First-principles data

KZn2BO3Br2 (R32, no. 155), Sb_Zn defect, site fraction 1/14 by PET-OMat-S (machine-learned potential) -> energy of substitution 2.3 eV
LuIn5C3At6 (P31m) by r²SCAN+D3(BJ) -> formation enthalpy 0.0 eV/atom
WP2 (Cmc21), Se substituting for W, 1 in 12 by DFT (r2SCAN) -> electronic DOS in a window of about ±0.4 eV centered on the Fermi energy 0.171 states/eV per atom
A15 Nb3In, Mo_Nb defect, site fraction 1/24 by TM (remark: doubtful: it includes the strain energy of another functional's geometry) -> energy of substitution 0.2 eV
TiTaO4 (titanium tantalum oxide) (P2/c, no. 13), (010) surface, 16.9 Å thick by hybrid DFT (HSE06) -> total magnetic moment per atom 0.2 μB per atom
Nb8Ru (I4/mmm) by DFT (r2SCAN) -> formation enthalpy -0.1 eV/atom
Ca3Co4Ga2 (C2/m), (001) surface, 7.7 Å film by DFT-PBEsol (remark: doubtful) -> electronic DOS in a window of about ±0.2 eV centered on the Fermi energy 0.932 states/eV per atom, near-EF spin polarization -37.97 %
CsKAl2Te4 (cesium potassium aluminum telluride) (C2, no. 5) by DD-RSH-CAM -> calculated band gap 3.2 eV
Y-Ag-Zn compound Y4AgZn (P4/mmm, no. 123), (110) surface, 12.5 Å thick by DFT (r2SCAN) -> electronic DOS in a window of about ±0.2 eV centered on the Fermi energy 1.270 states/eV per atom
Hf6NiTe2 (hafnium nickel telluride) (P31m, no. 157), Ni_Hf⁰ defect (14-fold site), 27-atom host supercell by hybrid DFT (HSE06) -> electronic DOS in a window of about ±0.4 eV centered on the Fermi energy 0.447 states/eV per atom
MgRuO4 (P21/c) by SevenNet-l3i5 (machine-learned potential) -> average volume per atom 11 Å³ per atom
NbSe2 (niobium diselenide) (P6_3/mmc, no. 194) by GFN1-xTB (tight binding) -> electronic DOS in a window of about ±0.4 eV centered on the Fermi energy 1.002 states/eV per atom
Zn2CdO3 (zinc cadmium oxide) (Cmc2_1, no. 36), (100) surface, 10.1 Å thick by DFT-PBEsol -> calculated lowest direct band-gap energy E_dir 0.920 eV
La8SnSb3Te4 (R-3m, no. 166) by DFT (LDA) -> electronic DOS in a window of about ±0.4 eV centered on the Fermi energy 0.375 states/eV per atom
Ag-Zn-In compound AgZnIn (P3m1, no. 156), Va_Ag⁰ defect, 27-atom host supercell by hybrid DFT (HSE06) (remark: doubtful) -> electronic DOS in a window of about ±0.4 eV centered on the Fermi energy 0.284 states/eV per atom
MnCr2WO8 (manganese chromium tungsten oxide) (Cmmm, no. 65), Va_Cr⁰ defect, 24-atom cell, chemical potentials of the pure elements by DFT (r2SCAN) (remark: not the ground state; doubtful) -> formation enthalpy 7.0 eV
Hf2TiGe2 (P4/mbm), neutral N interstitial, 30-atom cell by DFT-PBEsol -> electronic DOS in a window of about ±0.4 eV centered on the Fermi energy 0.616 states/eV per atom
Pd-Al compound Pd6Al5 (C2/m, no. 12), Cu_Pd defect (13-fold site), site fraction 1/18 by hybrid DFT (HSE06) -> energy of substitution 1.4 eV
Sc-Ag-Sn compound Sc6Ag5Sn (Immm, no. 71), (001) surface, 21.7 Å thick by rev-vdW-DF2 -> workfunction 3.8 eV
TiSn3S2Se6 (P3m1, no. 156), Zr_Ti defect, site fraction 1/4 by r²SCAN+rVV10 -> energy of substitution -1.0 eV
YZnSn (P63/mmc), Cd substituting for Sn, 1 in 12 by PET-OMAD-S (machine-learned potential) -> energy of substitution 1.0 eV
Cd2Zn5S6Te (R3m), neutral S vacancy (site 2 of 6), 42-atom cell by r²SCAN+D4 -> calculated largest eigenvalue gap in the neighborhood of the Fermi level 0.408 eV, calculated gap between the highest occupied and lowest unoccupied levels 0.408 eV
Mg2Pt4AlSi3 (magnesium platinum aluminum silicide) (P-4m2, no. 115), Al_Mg⁰ defect, 40-atom host supercell by r²SCAN+SOC -> electronic DOS in a window of about ±0.4 eV centered on the Fermi energy 0.372 states/eV per atom
Rh4Pt (I4/m), (110) surface, 8.5 Å film by DFT-PBEsol -> surface energy σ 2.9 J/m²